Simulation summary

We ran PBE0-D3(BJ)/SMD//B3LYP-D4 with no outer waters and a literature proton hydration energy on the addition of H2O to aqueous [B(OH)3] with loss of H⁺ to form [B(OH)4]⁻ (remark: the same calculation in ωB97M-V/SMD missed its lab check; the method's mean absolute error on like measurements is 4.1 log units) and found that its −log Ka at 25 °C is 15.4.
We ran LC-ωPBE-D3(BJ)/SMD//B3LYP-D4 on F⁻ attack on a Ga(OH)F(H2O)-OGa(OH)2(H2O) cluster representing Ga2O3 with Ga–O bond rupture in aqueous medium (3 extra explicit H2O, [etchant] = 1 M, incoming ligand coordinates to the metal first) (remark: this method missed its lab check; the change with temperature is unreliable; the metal has fewer neighbors than in many solids, so may react far more easily than its film; the metal may hold too few waters; ωB97M-V's barriers on metals are below measured ones; forms with a further bridge, which can be much lower, were left out) and found that its log₁₀(k_TST/s⁻¹) per bond (80 °C, [etchant] = 1 M) is 8.5.
When Ca2Au2Pb [P4/mbm] (at the r2SCAN equilibrium geometry) is calculated with r2SCAN + Boltzmann transport with a constant relaxation time (remark: this method missed its lab check on Hall coefficients for a constant mean free path; the mean Hall coefficient's sign depends on the scattering that is assumed), the weak-field ordinary Hall coefficient at 295 K with the magnetic field along the a axis is 0.079 ×10⁻¹⁰ m³/C, the ordinary weak-field Hall coefficient at 295 K with the field along the c axis (negative for electron-like carriers) is 4.24 ×10⁻¹⁰ m³/C and the directional mean of the ordinary Hall coefficient for ωcτ ≪ 1 at 295 K (RH < 0 for electrons) is 1.47 ×10⁻¹⁰ m³/C.
When the removal of one hydrogen atom from an isolated H2S molecule to leave SH is calculated with CCSD(T)//ωB97X-D3(BJ) (remark: not checked against measurements), the BDE(0 K) is 3.84 eV.
When an O atom (bonded to 3 In; 2.58 Å from the defect) at an O vacancy holding one H (charge -1; as H on metal; the missing O was bonded to 1 In, 1 Ga and 1 Zn; nearest metals Ga at 1.4 Å, In at 1.7 Å, Zn at 2.2 Å, Zn at 3.3 Å and In at 3.5 Å) in amorphous InGaZnO4 is calculated with r2SCAN (remark: such values missed their lab check; a learned potential made the glass; metals trap two of the electrons, and in HSE06 such forms are almost never as stable as charge +1), the ¹⁷O C_Q is 5.33 MHz and the quadrupolar asymmetry is 0.50.
When the reaction of adsorbed RhCl(CO)2 with adsorbed SiCl3 to form adsorbed Rh(CO)2 and SiCl4 on silicon-terminated RhSi(011) (MnP-type structure with b < a < c) is calculated with r2SCAN+rVV10//rev-vdW-DF2 (remark: the same calculation in rev-vdW-DF2 missed its lab check; the path may rise further; only an estimate, as no saddle converged; the top lies below the separated reactants or products), the ΔE‡ from the separately adsorbed reactants is 0.60 eV.
We ran r2SCAN+rVV10//rev-vdW-DF2 on hydrogen adatom on oxygen-precovered ruthenium (0001) (10.1 × 10¹⁴ O atoms/cm²) (surface cell area 1.59 nm²) (remark: the same calculation in rev-vdW-DF2 missed its lab check on clean surfaces) and found that its formation energy referenced to gas-phase H2 is -0.50 eV.
We ran HSE06 on BaPtGe3 [I4mm] (at the r2SCAN equilibrium geometry) and found that its ballistic-limit conductance per cross-sectional area, current crossing the (001) plane is 0.342 ×10¹⁵ S/m², its ballistic-limit conductance per cross-sectional area, current crossing the (100) plane is 0.441 ×10¹⁵ S/m², its ballistic-limit conductance per cross-sectional area, current crossing the (110) plane is 0.436 ×10¹⁵ S/m², its ballistic-limit conductance per cross-sectional area, current crossing the (101) plane is 0.433 ×10¹⁵ S/m² and its ballistic-limit conductance per cross-sectional area, current crossing the (111) plane is 0.433 ×10¹⁵ S/m².
When InGaZnO4 (space group R3m) with 6.25% Nb substitution on the Zn sublattice (7.7×10²⁰ cm⁻³) (Ga and Zn on separate crystal planes, periodically arranged neutral dopants, cell fixed to the undoped r2SCAN one, spin-orbit interaction omitted) is calculated with r2SCAN (remark: not checked against measurements; the band is ill-defined, so it's taken as rigid; dopant states pin the Fermi level, so the carrier count is an estimate), the EF − E_CBM is 1.238 eV.
When Al-for-Rh substitution at the coincidence-site-lattice interface of RhAl(110) with O-terminated α-quartz SiO2(0001) (1 antisite/1.25 nm², 10:6 surface-cell match, twist angle 0°, strain in SiO2 of 0.9% and -1.1%) is calculated with PBEsol (remark: not checked against measurements; an idealized interface, with no sites tried inside the SiO2; the partner has distorted), the E_seg,min (from a substitutional site in bulk RhAl, negative if bound) is -5.56 eV.
We ran r2SCAN+rVV10 on an N dangling bond (backed by two Si) near the interface of Si3N4 on the polar faces of Al0.25Ga0.75N (1.8 Å into the amorphous Si3N4 from interface 2, the N face, (000-1), of Al0.25Ga0.75N against Si3N4, total charge 0, reaction: among the atoms of N• + H2, a step that breaks N-H and N-H and forms N-Si, N-H and Si-H) (remark: one path at one site in one model; the products have a lower arrangement; not checked against measurements) and found that its energy change of the reaction (products minus reactants) is 1.80 eV.
When Mo(CO)6 adsorbed on a full inhibitor layer of trimethoxy(phenyl)silane (bound by SiPh(OMe)3 + H* → SiC8H11O2* + CH4O; 2.1 per nm²), less one molecule per cell, on amorphous SiO2 with 4.1×10¹⁴ OH/cm² (1.45 nm² supercell, gas pressure 10 Pa) is calculated with transition-state theory on rev-vdW-DF2//r2SCAN+rVV10 (remark: not checked against measurements; one patch of a glass that a learned potential made; the reference layer relaxed to a lower form; the slab has a lower form; with estimated vibrations), the log10(equilibrium coverage) of the molecularly adsorbed species at 250 °C, as a fraction of sites and with reactions neglected is -7.0.